Computed values

| crystal | space group | functional | remark | mixing enthalpy with respect to Amm2 W3Mo3B2P2 and Amm2 W3Ta3B2P2 [meV per atom] |
|---|---|---|---|---|
| B2 Mo1 P2 Ta2 W3 | #6 | DFT-LDA | doubtful: it includes the strain energy of another functional's geometry | -5.927 |